Q: What does HSE06 ΔSCF on r²SCAN geometries give for a Zn atom (neighbours O at 2.04, 2.07, 2.08 and 2.11 Å; H at 1.71 Å; nearest metal Zn at 2.66 Å; 1.71 Å from the defect) at interstitial H (charge -1; as H on metal; nearest metals Zn at 1.7 Å, In at 1.9 Å, Zn at 2.4 Å, In at 3.1 Å and Ga at 3.5 Å) in InGaZnO4 in the amorphous state (remark: not checked against measurements; a learned potential made the glass; usually not the lowest form at this charge; without the cell's charged background, about 0.2 eV higher per unit of positive charge)?
A: The ΔBE(Zn 2p) relative to the Zn mean in the defect-free film is -0.09 eV.

Task: estimate the HISS result for an O vacancy capturing one H in amorphous Ga-Zn-O (Ga:Zn = 1:2) (mean over sites) (remark: a learned potential made the glass; not checked against measurements; leaves out levels buried in the valence band, so may be too shallow; some of its traps are shallow in r2SCAN, and may ionise in a larger cell).
Answer: filled KS defect level referenced to the conduction-band minimum, charge -1 -1.78 eV

Q: What does r²SCAN ΔSCF on r²SCAN+rVV10 geometries give for a surface N atom (bonded to 2 Si, and to C of the adsorbate; 0.4 Å below the adsorbate-free surface's top heavy atom) beside intact adsorbed acetylacetone (enol) on bare β-Si3N4(0001) (coverage 0.67 per nm²) (remark: its lab check passed, but had no case like this; the surface is metastable, as it has a lower form; at best metastable, as a reacted form is lower)?
A: The N 1s core-electron binding energy (CEBE) from the adsorbate-free substrate's vacuum level on a scale anchored to one measured line is 403.35 eV, the N 1s core-level shift with respect to the substrate line is 0.72 eV, the initial-state term of ΔEB(N 1s) relative to the substrate line is 0.35 eV and the ΔBE_final(N 1s) vs. substrate peak is 0.37 eV.

Task: estimate the HSE06 at r²SCAN's lattice result for a defect pair of B incorporated on the Ga sublattice and a Ga monovacancy (BGa–VGa) in zinc-blende GaAs (F-43m, no. 216) (charge -3, Cs symmetry).
Answer: average B–As bond length (4 bonds of the defect B, 64-site supercell, single k-point) 2.167 Å